First-principles data

antiperovskite TlNd3N, (211) slab by r²SCAN -> surface energy 1.20 J/m2
D0a Ni3Nb, (102) slab, no spin by r²SCAN+rVV10 -> surface energy 2.90 J/m2
Al2GaP3 (Pmn21), (010) slab by r²SCAN -> surface energy 0.89 J/m2
Pd2SbPo (P-6m2), (10-10) slab by r²SCAN+rVV10 -> surface energy 0.83 J/m2
InSc16Ge7Se32 (P-43m), (100) slab by r²SCAN -> surface energy 0.37 J/m2
Cd2Au4Sr (I4/mmm), (211) slab by r²SCAN -> surface energy 0.78 J/m2
ScBi3O6 (R-3), (10-11) slab by r²SCAN -> surface energy 0.48 J/m2
Mn3Sr8N8 (C2/m), (11-1) slab by r²SCAN -> surface energy 0.71 J/m2
SnTe (R3m), (10-11) slab by r²SCAN -> surface energy 0.28 J/m2
GaTlTe2 (I4/mcm), (110) slab by r²SCAN+rVV10 -> surface energy 0.31 J/m2
Ti6C (P-31m), (0001) slab by r²SCAN -> surface energy 2.30 J/m2
chalcopyrite MgGeSb2, (103) slab by r²SCAN+rVV10 -> surface energy 0.66 J/m2